formula; symmetry; method; result
Sc2O; I41/amd; r²SCAN; bulk elastic modulus 121 GPa
Cu(110) [Fm-3m] on RhF3(10-14) [R-3c]; -; r2SCAN+rVV10; "closest atomic contact across the interface 2.03 angstrom; potential step due to the interface dipole -2.73 eV"